Computed values

TiGeSe [P4/nmm] | DFT-r2SCAN | E$_{form}$ -0.86 eV atom⁻¹
SnSi7C2 [Cm] | DFT-PBEsol | E$_{form}$ 0.25 eV atom⁻¹
Sc$_{4}$TaCd$_{5}$ [P4/mmm] | DFT-HSE06 | E$_{form}$ -0.13 eV atom⁻¹
CsLaPbF$_{6}$ [P321], P3 order with 40% unlike pairs | DFT-PBEsol | E$_{form}$ -3.23 eV atom⁻¹
AgNaIn$_{2}$Se$_{4}$ [I-42m] | DFT (LDA) (remark: doubtful: it includes the strain energy of another functional's geometry) | E$_{form}$ -0.52 eV atom⁻¹
ScInAl$_{2}$O$_{6}$ [Cm] | DFT-r2SCAN | E$_{form}$ -2.95 eV atom⁻¹
Al$_{5}$SeP$_{4}$ [R-3m] | DFT-HSE06 | E$_{form}$ -0.48 eV atom⁻¹
CoPdAu$_{2}$Sn$_{4}$ [C2/m] | DFT-PBEsol | E$_{form}$ -0.28 eV atom⁻¹
Fe$_{3}$Co$_{4}$Si [I4$_{1}$/amd] | MACE-MPA-0 (machine-learned potential) | E$_{form}$ -0.20 eV atom⁻¹
Pd4In3Sn3 [P3m1] | DFT-r2SCAN | E$_{form}$ -0.43 eV atom⁻¹
TiRhCoGa [F-43m] | PET-OMat-S (machine-learned potential) | E$_{form}$ -0.66 eV atom⁻¹
Co$_{2}$Zn$_{2}$CdSn [Amm2] | MACE-MPA-0 (machine-learned potential) | E$_{form}$ 0.00 eV atom⁻¹